Q: What does PET-OMat-S (machine-learned potential) give for HfTiSi4 (Amm2)?
A: The E_f is -0.5 eV/atom.

When CdTe (F-43m) is measured, the electron affinity is 4.28 eV (p-type).
Task: estimate the DFT-r2SCAN result for a zinc blende CdTe(110) slab (11.5 Å slab).
Answer: electron affinity χ 3.7 eV

Q: What does DFT-PBE give for MgHg3O4 (P3m1)?
A: The E_f is -0.7 eV/atom.

Q: What does DFT-PBE give for Ta6CN2 (P312)?
A: The bulk modulus B is 280 GPa.

Q: What does DFT-PBE give for AlAg (P4/mmm)?
A: The density ρ is 6.582 g/cm^3, the average distance from each atom to its closest neighbor is 2.881 Å, the mean nearest-neighbour (NN) distance of silver for a coordination number of 12 is 2.887 Å and the mean nearest-neighbour (NN) distance of aluminum for a coordination number of 12 is 2.887 Å.

Q: What does HSE06@PBE give for a (101) film of ZnGa2S4 (ca. 9 Å thick, in the ordered crystal's own setting, outermost S sites occupied by Te)?
A: The theoretical band gap is 2.4 eV.

Task: estimate the MACE-MPA-0 (machine-learned potential) result for GeHf2SnO8 (P-4m2).
Answer: average volume per atom 28 Å³ per atom

Task: estimate the revPBE result for a Cu3Al(100) slab (Pmmn) (4.2 Å slab) (remark: doubtful: it includes the strain energy of another functional's geometry).
Answer: surface formation energy 1.1 J m-2

Q: What does optB86b-vdW give for a B2 RhAl(110) slab (17.0 Å slab)?
A: The theoretical band gap is 0.0 eV.

Q: What does DFT-PBEsol give for BaCaMo2O8 (I-4) (remark: doubtful)?
A: The electron band mass is 2.27 m₀.

Task: estimate the DFT-PBE result for a B2 HfCo(110) slab (11.2 Å slab) (remark: doubtful).
Answer: DOS within ~0.2 eV of E_F 0.814 states/eV per atom, largest single-site spin moment (m_max) 0.010 μB and DOS spin polarization near E_F 22.28 %

Q: What does DFT-r2SCAN give for an OsSb2(100) slab (Pnnm) (6.0 Å slab)?
A: The average distance from each atom to its closest neighbor is 2.552 Å, the film thickness (nucleus to nucleus) is 5.280 Å and the closest atom–atom distance is 2.545 Å.

Task: estimate the PET-OMat-S (machine-learned potential) result for Zr4Co4Bi3Sb (P-43m).
Answer: modulus of rigidity (Hill average) 72.27 GPa, Hill-averaged Young's modulus 179.7 GPa, highest phonon frequency at q = 0 for the cell used in the calculation 235.8 cm-1, ZrCoBi–ZrCoSb mixing energy (F-43m endmembers as reference) 3.637 meV per atom, Hill-averaged Poisson ratio 0.244 and longitudinal sound speed in the polycrystalline material 4.758 km/s

Experimentally, FeI2 (P-3m1) has an ordered moment of 3.7 μB (CdI2 type, for Fe).
Task: estimate the DFT-PBEsol result for CdI2-type FeI2.
Answer: DOS within ~0.2 eV of E_F 1.458 states/eV per atom, mean Fermi speed 0.714 10⁵ m/s, DOS spin polarization near E_F -100 % and largest single-site spin moment (m_max) 3.278 μB

Task: estimate the DFT-PBEsol result for Zn3S2Te (R3).
Answer: harmonic average of the effective mass of holes over crystal directions 0.324 m₀

Task: estimate the PET-MAD-S 1.6+D3(BJ) (machine-learned potential) result for SnGe2N4 (P2_1/m).
Answer: average volume per atom 14 Å³ per atom